Computed values

| crystal | symmetry | method | remark | highest zone-center phonon frequency [cm-1] |
|---|---|---|---|---|
| Sr3MgSi2O8 | P-3m1 | r²SCAN | has imaginary modes; without LO-TO splitting | 1036 |